Computed values

Ir-on-Ir(111) thermal ALD with an Ir(EtCp)(1,3-cyclohexadiene) half-cycle followed by the H2O2 half-cycle, doses: 10 Pa for 2 s then 100 Pa for 10 s, with 5 s purges, chd: 1,3-cyclohexadiene by a mean-field microkinetic model on r2SCAN+rVV10//rev-vdW-DF2 (worse than guessing on published processes) (remark: this model missed its lab check; the model has no sink for the precursor's carbon, so any that stays limits growth) → lowest temperature of the ALD window (scanned from 50 to 400 °C) 300 °C
Rh thermal ALD process [RhCl(CO)2]2/O3 on Rh(111), doses: 10 Pa for 2 s then 100 Pa for 10 s, with 5 s purges by a mean-field microkinetic model on optB88-vdW//rev-vdW-DF2 (worse than guessing on published processes) (remark: this model missed its lab check; the model has no sink for the precursor's carbon, so any that stays limits growth) → lowest temperature of the ALD window (scanned from 50 to 400 °C) 200 °C
two-step (AB) thermal ALD of Mo on single-crystal Mo(110), A = MoOF4, B = H2, doses: 10 Pa for 2 s then 100 Pa for 10 s, with 5 s purges by a mean-field microkinetic model on RPBE//rev-vdW-DF2 (worse than guessing on published processes) (remark: this model missed its lab check; saturation is unsure, as dense layers rebuild the surface) → lowest temperature of the ALD window (scanned from 50 to 400 °C) 250 °C, highest temperature of the ALD window (scanned from 50 to 400 °C) 375 °C
thermal ALD of Ru on Ru(0001) from Ru(tmm)(CO)3, then O2, then NH3, doses: 10 Pa for 2 s then 100 Pa for 10 s then 100 Pa for 10 s, with 5 s purges, tmm: trimethylenemethane by a mean-field microkinetic model on rev-vdW-DF2 (worse than guessing on published processes) (remark: this model missed its lab check; the model has no sink for the precursor's carbon, so any that stays limits growth; rests on which adsorbates are assumed to crowd each other; the precursor may go on decomposing, so the real window may end far lower; the film may be impure) → lowest temperature of the ALD window (scanned from 50 to 400 °C) 100 °C